DFT results

formula, space group, system, method, remark, result
rutile SnO2, P42/mnm, "Ru_Sn, charge +1, spin 3/2, about D2h symmetry, nucleus: Sn with 6 O at 2.04 to 2.12 Å, 3.2 Å from the atom with the most spin, mean of 2 alike", DD-PBE0 on HSE06 geometries, the isotropic part lacks core polarization, isotropic component of the tin-119 hyperfine tensor -131 MHz; anisotropic part (A∥ − a)/2 of the ¹¹⁹Sn hyperfine interaction -6.06 MHz
"tetragonal (P42/nmc) phase of Hf0.5Zr0.5O2 doped with Sr on 6.25% of cation sites, with 3.12% of the O sites vacant for charge compensation", -, "epitaxial constraint: polar phase (001), biaxial strain +2%, orientation of lowest energy for this phase, 1 SQS, Hf15Zr15Sr2O62", DFT (PBEsol), "the same calculation in r2SCAN+rVV10 missed its lab check; the tetragonal cell is distorted, and is tetragonal only on average", "mean static dielectric constant at fixed strain 32.8; out-of-plane static permittivity at fixed strain, fourfold axis in plane 38.5; smallest principal component of the clamped static dielectric tensor 25.3; ε2^S (static, ε1^S ≤ ε2^S ≤ ε3^S, principal values) 32.6; largest principal static dielectric constant at fixed strain 40.6"
reaction SiH3CH3* → CH3* + SiH3* on Si-terminated tetragonal MoSi2(112) precovered with 16.9 F per nm², -, lateral cell area: 1.24 nm², harmonic transition-state theory on rev-vdW-DF2, "this method missed its lab check on clean surfaces' barriers; the layer has a lower arrangement that the search missed; the surface itself rearranges; the layer rearranges into a higher form than its reference, and a lower one may exist; may include a further rebuilding of the surface", "log10(sr) at 300 °C, with sr the reactive sticking coefficient without blocking by the layer -33.5"
amorphous Ga-Zn oxide (Ga:Zn = 1:1), -, "O atom (bonded to 2 Ga and 1 Zn; 3.31 Å from the defect) at an O vacancy holding one H (charge +1; as H on metal; the missing O was bonded to 2 Ga and 2 Zn; nearest metals Ga at 1.8 Å, Ga at 2.1 Å, Zn at 2.4 Å, Zn at 2.4 Å and Zn at 3.5 Å)", HSE06 on r2SCAN geometries, such values missed their lab check; a learned potential made the glass, ¹⁷O quadrupolar coupling constant C_Q 5.57 MHz
Mo(110) (clean surface), -, "ordered monolayer of the phosphonic acid C7H9O3P (R-PO(OH)2 → RPO3H* + ½ H2, R = benzyl), grafting density 4.09 molecules/nm², 2 per simulation cell", BEEF-vdW on rev-vdW-DF2 geometries, not checked against measurements, energy change per molecule on reaction of the gas with the uncoated surface (negative if energy is released) -2.53 eV; substrate work function before coating 4.80 eV
zinc-blende GaAs, -, "C_As-V_Ga complex, total magnetic moment 1 μB for q = -1 and 2 μB for q = -2, metastable configuration at q = -1", HISS, "may be a broken-symmetry spin state; the pair isn't bound at some charges; the carrier changes its orbital on the way; from an extrapolated curve; such barriers missed their lab check, and real ones can be far lower", "classical hole trapping barrier from configuration-coordinate potential energy curves, defect charge -2 before capture 0.10 eV; hole capture barrier from Marcus theory (initial charge state -2) 0.05 eV"
SiGe (F-43m) with Mn on 1.56% of the Si sites (3.7×10²⁰ cm⁻³), -, "ordered alloy, periodic array of neutral dopants, at the undoped r2SCAN lattice, no spin-orbit coupling", r2SCAN meta-GGA, not checked against measurements; its carriers are neither clearly free nor bound; the valence band edge is ill-defined, calculated center of gravity of the majority-spin in-gap impurity band relative to the valence-band maximum 0.32 eV; calculated offset from the valence band maximum to the bottom of the majority-spin in-gap dopant band 0.11 eV; calculated top of the majority-spin in-gap impurity band relative to the VBM 0.51 eV; electron occupancy of the in-gap impurity band in the majority-spin channel 3 %; weight of the majority-spin in-gap impurity states on the Mn site 19 %; weight of the majority-spin in-gap impurity band on the neighbors of Mn 29 %
CH2NCHCH adsorbed on Al-terminated Ni2Al3(10-11), -, -, rev-vdW-DF2, -, "d_min(C–Al), adsorbate C to surface Al 2.09 Å; d_min(N–Al), adsorbate N to surface Al 1.91 Å; intramolecular C–H bond length of the adsorbed species 1.10 Å; carbon–carbon bond length in the adsorbate 1.44 Å; maximum C-N bond length within the adsorbate 1.47 Å"
clean Si-Co-Si trilayer-terminated CoSi2(111), -, "Mo atom (bonded to 5 Cl, and to Si and Co of the surface) of intact adsorbed MoCl5, 0.91 nm⁻² coverage", r2SCAN ΔSCF on r2SCAN+rVV10 geometries, "its lab check passed, but had no case like this; its calibration, in a metal, may not carry over; at best metastable, as a reacted form is lower; about the mean of a spin-split line; less sure for a transition metal in a compound", "EB(Mo 3d5/2) (EF = 0, calibrated to one experimental line) 228.40 eV"
polar Pca2₁ HfO2 containing Eu on 6.25% of cation sites together with compensating O-site vacancies on 1.56% of O sites, -, "at zero stress, one Hf30Eu2O63 SQS realization, spatially uniform switching, roles of polar and spacer layers exchanged", r2SCAN+rVV10, this method missed its lab check; another path to the same state is lower; real films switch at far lower fields, "Ec,int from the path's maximum slope, forward direction 16.4 MV/cm; intrinsic coercive field from max. dE/dP along the path, backward switching 13.4 MV/cm"
hexagonal La2O3, -, "Ni_La, charge 0, spin 3/2, about C3v symmetry, nucleus: O with 1 Ni at 1.94 Å and 3 La at 2.35 Å, 1.94 Å from the atom with the most spin", HSE06 hybrid DFT, -, a_iso(¹⁷O) -17.4 MHz; ¹⁷O anisotropic hfi parameter (A∥ − a)/2 -8.30 MHz; CQ(¹⁷O) -4.12 MHz; asymmetry parameter η 0.00; integrated spin magnetization in the atom's Voronoi volume 0.162 electrons; Ns↑ − Ns↓ in the atom's PAW sphere 0.007 electrons
substitutional F at the O site in a-InGaZnO with In:Ga:Zn = 2:2:1, -, "in place of an O atom that had three In neighbors at 2.05, 2.07 and 2.14 Å, Fermi level at the bottom of the conduction band, with 1/2 F2 and 1/2 O2 as references", DD-PBE0, a learned potential made the glass; not checked against measurements; one site in one model, formation energy at charge +1 -0.76 eV
amorphous oxide with a metal composition of In:Ga:Zn = 3:2:1, -, "Zn atom (bonded to 4 O; 3.76 Å from the defect) at interstitial H (charge -1; as H on metal; nearest metals Ga at 1.6 Å, In at 2.3 Å, Zn at 2.7 Å, In at 2.8 Å and In at 3.3 Å)", r2SCAN meta-GGA, such values missed their lab check; a learned potential made the glass; usually not the lowest form at this charge, ⁶⁷Zn quadrupolar coupling constant C_Q 46.0 MHz; electric field gradient asymmetry parameter 0.57
the fourth transition state in the aqueous cleavage of the Si-N bond of Si(NH2)2(OH)-NHSiH3 (a cluster model of silicon nitride) by H3PO4, -, "6 further explicit waters, etchant at 1 mol/L, associative path; at this point: H transfer", B3LYP-D4/C-PCM, -, Si–N_LG distance (LG: leaving group) 1.811 Å; imag. freq. (abs. value) 774 1/cm
SiHCl3* → SiHCl2* + Cl* over Si-terminated tetragonal WSi2(112) in the presence of 4.8 CH3 per nm², -, lateral cell area: 1.24 nm², rev-vdW-DF2, "not checked against measurements; the surface itself rearranges; the layer rearranges into a higher form than its reference, and a lower one may exist", ΔEr (each adsorbed species calculated separately) 0.31 eV
unpassivated Ge(100) reconstructed into asymmetric dimers with p(2×2) periodicity, -, "band of the symmetric C-H stretch of CH3 bonded to N (the higher in wavenumber of 2 such; 2 modes per cell) at the reacting site after the step Hf(NEtMe)4 → Hf(NEtMe)3* + NEtMe*, A_cell = 1.3 nm²", rev-vdW-DF2, the product may have lower forms, intensity-weighted centroid of the harmonic frequencies 2893 1/cm
"alpha-cristobalite SiO2 (101) surface, single silanol coverage 4.9 /nm²", -, "reaction O-Si(OEt)3* + O3 → O-Si(OEt)2(OCHMe-OOOH)* (oxidant's insertion; following O-H* + Si(OEt)4 → O-Si(OEt)3* + EtOH; the grafted Si is bonded to one O of the surface), lateral cell area of 1.63 nm²", r2SCAN+rVV10, -, "ZPE shift of the forward reaction barrier, from the adsorbed state -0.16 eV; zero-point vibrational contribution to the energy of the activated complex, relative to the separated reactants -0.14 eV; ZPE contribution to the adsorption energy of the precursor state before reaction 0.02 eV; zero-point energy correction to the reaction energy from the separated reactants to the product 0.13 eV"
initially clean In0.5Ga0.5As(110) after adsorption of 8.2 Cl atoms per nm², -, "removal of one surface atom as GaCl3(g), A = 1.46 nm² per surface cell", RPBE//r2SCAN+rVV10, "not checked against measurements; a rebuilt layer, which a real surface needn't reach; an upper bound; the alloy is an ordered stand-in", "ΔE_removal at the most favorable site found, with any ligands drawn from the surface 0.29 eV"
wurtzite GaN, P63mc, "Cd_Ga-V_N complex, charge +1, spin 1/2, about Cs symmetry, nucleus: Cd with 3 N at 2.17 to 2.18 Å, part of the defect and with the most spin", DD-PBE0 on HSE06 geometries, this charge is never the stable one, integrated spin magnetization in the atom's Voronoi volume 0.169 electrons
single W adatom at an A step (with a square microfacet) of Cu(111), -, -, transition-state theory on PBEsol with r2SCAN+rVV10's prefactor, "the same calculation in r2SCAN+rVV10 missed its lab check on barriers; the adatom is metastable, as it's lower once it enters or rearranges the surface; the prefactor is assumed, and may be tenfold off; only a scale, as the barrier is under 3 kT", step-edge exchange rate per path for adatom descent at 25 °C 7e+11 s⁻¹; step-edge exchange rate per path for adatom descent at 100 °C 7.8e+11 s⁻¹; step-edge exchange rate per path for adatom descent at 250 °C 8.7e+11 s⁻¹; step-edge exchange rate per path for adatom descent at 400 °C 9.3e+11 s⁻¹
reaction Ti(CH3CH(CH3)O)* → TiO* + CH3CHCH3* on N/Ti-terminated TiN(100), -, -, harmonic transition-state theory on rev-vdW-DF2, this method missed its lab check on barriers, "log10 kf(200 °C) in s⁻¹ 5.3; log10 kf(300 °C) in s⁻¹ 6.8; log10 kf(400 °C) in s⁻¹ 7.9; log10 of the site-normalized backward rate constant in s⁻¹ at unit coverages, 300 °C 0.6"
amorphous ternary oxide containing gallium and zinc in a mole ratio of 2 to 1, -, "O atom (bonded to 2 Ga and 1 Zn; to 2 Ga without the defect; 3.05 Å from the defect) at interstitial H (charge +1; as a hydroxyl; nearest metals Ga at 2.4 Å, Ga at 2.6 Å, Zn at 2.6 Å, Ga at 2.6 Å and Zn at 3.2 Å)", LAK on r2SCAN geometries, such values missed their lab check; a learned potential made the glass, ¹⁷O quadrupolar coupling constant C_Q 5.80 MHz
a single W adatom on Zr(0001), -, -, DFT (PBEsol), functionals disagree on its spin, "shortest adatom–Zr bond length at the saddle point of the hop with the lowest activation energy 2.44 Å; zTS − z_top(clean) for the lowest-barrier hop 1.57 Å; abs(ms) of the adatom from Hirshfeld partitioning, saddle point of the lowest-barrier hop 0.00 Bohr magnetons"
isolated graphene monolayer, -, "recoil ejection of C from the surface, C given momentum along the outward surface normal, 3 C-C bonds to the rest of the surface, no atom above it, 3.91 nm² cell, 0 K", r2SCAN molecular dynamics, not checked against measurements, "estimated residual outward kinetic energy of C after escape, for a recoil energy of 21.82 eV 1.66 eV"
Ta2N, P-31m, "dissolved Sc, rich limits set by the pure elements or spontaneous vacancies, ignoring other compounds", r2SCAN meta-GGA, this method missed its lab check, "Q (V_Ta mechanism, equilibrium, Ta-rich, from the most stable site) 6.30 eV; activation energy for Ta-vacancy-mediated diffusion at equilibrium under N-rich conditions, referenced to the most stable site 4.76 eV"
bixbyite In2O3, Ia-3, "Sn_In-V_In complex, 6-fold O-coordinated In site (mean distance 2.18 Å) and 6-fold O-coordinated In site (mean distance 2.19 Å), total magnetic moment 1 μB for q = -1 and 0 μB for q = -2, metastable configuration for q = -2", HISS, one charge is never the lowest (negative U); the host also self-traps holes; such values missed their lab check, "vertical emission energy for radiative capture of a hole by the defect in charge state -2 0.93 eV; E_opt (vertical), hole photoionization to the valence band from charge -1 3.43 eV"
gas-phase dissociative ionization e⁻ + MgCp(SiH3) → MgCp + SiH3⁺ + 2 e⁻, -, -, ωB97M-V//ωB97X-D3(BJ), not checked against measurements, thermodynamic threshold (T = 0 K) 10.71 eV
(10-10) LaCl3, -, "reaction LaBr* + 2 Cl* → La vacancy + LaCl2Br(g) at a top La atom (originally bonded to 8 Cl), A = 1.96 nm² per surface cell", rev-vdW-DF2//r2SCAN+rVV10, not checked against measurements, desorption energy of the volatile etch product 4.54 eV
amorphous ternary oxide containing indium and zinc in a mole ratio of 5 to 1, -, "12 Zn atoms, quenched structure 3, no defects", r2SCAN meta-GGA, not checked against measurements; a learned potential made the glass, "initial-state ΔBE(Zn 1s), avg. of the 8 atoms bonded to 4 O vs. avg. of all Zn -0.03 eV; initial-state ΔBE(Zn 1s), avg. of the 4 atoms bonded to 5 O vs. avg. of all Zn 0.06 eV"
gas-phase reaction SiF2(OH)2 + H2O → SiF(OH)3 + HF, -, -, transition-state theory with Eckart tunneling on ωB97M-V//ωB97X-D3(BJ), this method missed its lab check on rates, log10(k∞/cm³ molecule⁻¹ s⁻¹) at 100 °C -27.0; log10(k∞/cm³ molecule⁻¹ s⁻¹) at 200 °C -24.4; log10(k∞/cm³ molecule⁻¹ s⁻¹) at 300 °C -22.7; log10(k∞/cm³ molecule⁻¹ s⁻¹) at 400 °C -21.5
polar Pca2₁ HfO2 containing Mg on 6.25% of cation sites together with compensating O-site vacancies on 3.12% of O sites, -, "Hf30Mg2O62 SQS (one configuration), (111) film strained biaxially by -2%, collective polarization reversal, o-t-o path", r2SCAN meta-GGA, the same calculation in r2SCAN+rVV10 missed its lab check; the tetragonal structure is distorted; real films switch at far lower fields, "Ec,int from the path's maximum slope, forward direction 12.1 MV/cm; intrinsic coercive field from max. dE/dP along the path, backward switching 11.6 MV/cm"
the reaction WF6* + H* → WF5* + HF* on W(110), -, -, harmonic transition-state theory on r2SCAN+rVV10//rev-vdW-DF2, "the same calculation in rev-vdW-DF2 missed its lab check on barriers; an adsorbed state has a lower form, perhaps behind a barrier; only an estimate, as no saddle converged; further bonds break past the saddle", "log10 of the site-normalized forward rate constant in s⁻¹ at unit coverages, 200 °C 3.8; log10 of the site-normalized forward rate constant in s⁻¹ at unit coverages, 300 °C 5.4; log10 of the site-normalized forward rate constant in s⁻¹ at unit coverages, 400 °C 6.5"